Computed values

When monoclinic C₆H₃Cl₃ (space group C2/c, monoclinic) (biaxially strained by -0.8% in the (001) plane) is calculated with rVV10 (remark: doubtful), the electron effective mass m* is 1.16 m_0.